PBEsol gives orthorhombic NbTaN2 (space group Imm2) an average electron effective mass of 0.45 m₀.
mBJ gives rhombohedral Ta2AgNaO6 (space group R3) (under 2 GPa pressure) an average electron effective mass of 0.60 m₀.
GLLB-SC predicts that cubic Si3N4 (silicon nitride) (space group Fd-3m) (fixed Ge3N4 cell) has an average electron effective mass of 0.26 m₀. When Si3N4 (amorphous) is measured, the electron mass is 0.5 m_e (film, approximate value).
r²SCAN+D3(BJ) predicts that tetragonal SnF4 (tin(IV) fluoride) (space group I4/mmm) (biaxially strained by -1.6% in the (001) plane) has an average electron effective mass of 0.55 m₀.
revPBE predicts that Cu4InGa3O8 (space group C2/m) has an average electron effective mass of 0.47 m₀.
PBEsol predicts that tetragonal MgGeAs2 (magnesium germanium arsenide) (space group I-42d) has an average electron effective mass of 0.07 m₀.
LAK gives monoclinic Mo2SSe2Te (space group P21/m) (biaxially strained by +1.2% in the (001) plane) an average electron effective mass of 0.79 m₀.
GLLB-SC gives InAlP2 (space group P3m1) an average electron effective mass of 0.40 m₀.
r2SCAN gives Ge7Si3 (space group Imm2) an average electron effective mass of 0.26 m₀.
PBE gives BaSrTi2O6 (space group Fm-3m) (+1% uniaxial strain along [110], other dimensions held) an average electron effective mass of 0.60 m₀.
mBJ predicts that hexagonal AlScLa2O6 (space group P-6m2) has an average electron effective mass of 1.22 m₀.
BLYP+D3 predicts that sinoite (disilicon dinitride oxide) ([100] axis strained uniaxially by +2%) has an average electron effective mass of 0.54 m₀.
LDA predicts that orthorhombic ZnNaHCl2 (space group Pmmm) has an average electron effective mass of 0.73 m₀.
PBE predicts that orthorhombic ZnCd4Te5 (space group Imm2) (biaxially strained by -3% in the (001) plane) has an average electron effective mass of 0.06 m₀.
RPBE predicts that monoclinic GeZrO4 (space group Pc) (fixed HfZrO4 cell) has an average electron effective mass of 0.97 m₀.
GLLB-SC gives monoclinic SnSSe (space group Cc) ([010] axis strained uniaxially by -1.6%) an average electron effective mass of 0.34 m₀.
LAK predicts that tetragonal Cs3BrI2 (space group P4/mmm) (biaxially strained by +1.5% in the (001) plane) has an average electron effective mass of 0.50 m₀.
optB86b-vdW+U gives rhombohedral NiRbP3O9 (space group R3) (remark: doubtful) an average electron effective mass of 6.96 m₀.
r²SCAN+rVV10 predicts that orthorhombic SnWO4 (space group Pnna) (biaxially strained by +2.4% in the (010) plane) has an average electron effective mass of 2.06 m₀.
r2SCAN predicts that tetragonal Hf2LaNaO6 (space group I-42m) (biaxially strained by -1% in the (110) plane) (remark: doubtful) has an average electron effective mass of 1.15 m₀.
rev-vdW-DF2 predicts that orthorhombic Sn2SbS2Br3 (space group Cmc21) has an average electron effective mass of 0.34 m₀.
SCAN gives monoclinic ZrY2O5 (space group C2/c) an average electron effective mass of 2.33 m₀.
PBE+D3(BJ) predicts that rhombohedral NaHP2O6 (space group R32) has an average electron effective mass of 0.29 m₀.
WC predicts that trigonal ZnCdS2 (space group P3m1) has an average electron effective mass of 0.13 m₀.